Task: estimate the LDA result for InN [F-43m].
Answer: bulk modulus 147 GPa
As measured, InN (wurtzite, P63mc) has a bulk modulus of 125 GPa (X-ray diffraction).

Q: What does GGA-PBEsol give for Pu2Ir3Rh3B4 [P6/mmm] (1 + 1 superlattice)?
A: The bulk modulus is 251 GPa.

Task: estimate the PET-MAD-S 1.6 (machine-learned potential) result for Zr<sub>2</sub>TaBi [P4/mmm].
Answer: bulk modulus 104 GPa

Q: What does Stillinger-Weber (force field) give for ZnCd5SeSTe4 [No. 156] ((1+1) SL)?
A: The bulk modulus is 49 GPa.

Q: What does LDA give for CsAlBiH [P3m1]?
A: The bulk modulus is 29 GPa.

Q: What does GFN1-xTB (tight binding) give for zirconium diselenide (ZrSe<sub>2</sub>) [R3m] (remark: doubtful: it relaxed to a cell whose proportions differ from the given one's by over 8%)?
A: The bulk modulus is 46 GPa.

Task: estimate the MACE-MPA-0 (machine-learned potential) result for Mn<sub>10</sub>FeCo [Cmmm] (superlattice, 1/1 stacking).
Answer: bulk modulus 144 GPa

Q: What does PET-OMAD-S (machine-learned potential) give for Mg2SiAl2 [P2/m]?
A: The bulk modulus is 61 GPa.

Task: estimate the HSE result for AlB2 [P6/mmm].
Answer: bulk modulus 196 GPa
In the lab, it shows a bulk modulus of 170 GPa.

Q: What does GGA-PBEsol give for NiPtAl<sub>4</sub> [P4/mmm] (superlattice, 1/1 stacking)?
A: The bulk modulus is 129 GPa.

Task: estimate the rVV10 result for NbSeSH [P3m1] (superlattice, 3/3 stacking).
Answer: bulk modulus 56 GPa

Q: What does MACE-MPA-0 (machine-learned potential) give for Co4Ag2AlSn [P4/mmm] (1 + 1 superlattice) (remark: doubtful: it relaxed to a cell whose proportions differ from the given one's by over 8%)?
A: The bulk modulus is 130 GPa.

Q: What does PET-OMat-S (machine-learned potential) give for Cr<sub>4</sub>AlGa [P4/nmm] (superlattice, 2/2 stacking)?
A: The bulk modulus is 103 GPa.

Task: estimate the LDA result for antifluorite dimagnesium carbide.
Answer: bulk modulus 103 GPa
As measured, it has a bulk modulus of 87 GPa (cubic).

Task: estimate the MACE-MPA-0 (machine-learned potential) result for CrMoB [P4/mbm] (superlattice, 1/1 stacking).
Answer: bulk modulus 256 GPa

Task: estimate the SevenNet-0 (machine-learned potential) result for Ti<sub>4</sub>Ga<sub>2</sub>GeC [P-6m2] (superlattice, 2/2 stacking).
Answer: bulk modulus 128 GPa

Q: What does GGA-PBEsol give for YLuBi2O8 [C2] (1 + 1 superlattice)?
A: The bulk modulus is 140 GPa.

Task: estimate the GGA-PBEsol result for Sr<sub>2</sub>H<sub>2</sub>O<sub>2</sub>ClBr [P3m1].
Answer: bulk modulus 39 GPa

Task: estimate the GGA-PBEsol result for CoIn<sub>2</sub> [I4/mcm].
Answer: bulk modulus 53 GPa

Q: What does PET-OMat-S (machine-learned potential) give for HfTiRhAu3 [P4mm] (1 + 1 superlattice)?
A: The bulk modulus is 159 GPa.

Q: What does MACE-MPA-0 (machine-learned potential) give for Zr<sub>6</sub>FeSe<sub>2</sub> [P-62m]?
A: The bulk modulus is 148 GPa.

Task: estimate the PET-MAD-S 1.6 (machine-learned potential) result for Ba<sub>2</sub>AgIrS<sub>4</sub> [Amm2] (superlattice, 2/2 stacking).
Answer: bulk modulus 43 GPa

Task: estimate the HSE result for silver gallium sulfide (AgGaS<sub>2</sub>) [P-4m2].
Answer: bulk modulus 65 GPa
In the lab, AgGaS2 (chalcopyrite, I-42d) shows a bulk modulus of 60 GPa.

Task: estimate the rigid-ion Morse (force field) result for ZrSnSi2O8 [I-4] (1 + 1 superlattice).
Answer: bulk modulus 232 GPa

Q: What does MACE-MPA-0 (machine-learned potential) give for LaFeGe [P4/nmm]?
A: The bulk modulus is 49 GPa.

Q: What does MACE-MPA-0 (machine-learned potential) give for CoIrPt<sub>2</sub>Cu<sub>2</sub> [C2/m] (superlattice, 1/1 stacking)?
A: The bulk modulus is 219 GPa.

Task: estimate the EAM (force field) result for FeCoPt2 [Pmm2].
Answer: bulk modulus 221 GPa

Q: What does r2SCAN+D3(BJ) give for PdTeSe [P-3m1] (4 + 4 superlattice)?
A: The bulk modulus is 63 GPa.

Task: estimate the MACE-MPA-0 (machine-learned potential) result for LaZrCo<sub>2</sub>SiGe [P2/m] (superlattice, 1/1 stacking).
Answer: bulk modulus 111 GPa

Task: estimate the GGA-PBEsol result for InBiTeSe [P3m1] (superlattice, 3/3 stacking).
Answer: bulk modulus 40 GPa

Task: estimate the GGA-PBEsol result for GdScCu<sub>4</sub> [Pmna] (superlattice, 2/2 stacking).
Answer: bulk modulus 99 GPa

Q: What does MACE-MPA-0 (machine-learned potential) give for YTaN<sub>2</sub> [P6<sub>3</sub>/mmc]?
A: The bulk modulus is 268 GPa.